compound & system & functional & remark & ⁶⁷Zn quadrupolar coupling constant C_Q [MHz] \\
\hline
glassy InGaZnO4 & Zn atom (bonded to 5 O; 3.44 Å from the defect) at an O vacancy (charge 0; the missing O was bonded to 2 In and 1 Zn; nearest metals In at 1.8 Å, In at 1.8 Å, Zn at 2.9 Å, Zn at 3.4 Å and Ga at 3.6 Å) & LAK on r²SCAN geometries & such values missed their lab check; a learned potential made the glass & 35.0 \\